Simulation summary

Calculations on a Ta atom (bonded to 5 N) of intact adsorbed Ta(NMe2)5 on bare alpha-Al2O3 (0001) (θ = 0.73 nm⁻²) with HSE06 ΔSCF on r2SCAN+rVV10 geometries (remark: its lab check passed, but had no case like this; partly dissociated, with a bond stretched by over 18%; its calibration, in a metal, may not carry over; at best metastable, as a reacted form is lower; less sure for a transition metal in a compound) yield a Ta 4f7/2 core-level binding energy (CLBE, from the surface's pre-adsorption vacuum level, aligned to one measured peak) of 30.75 eV.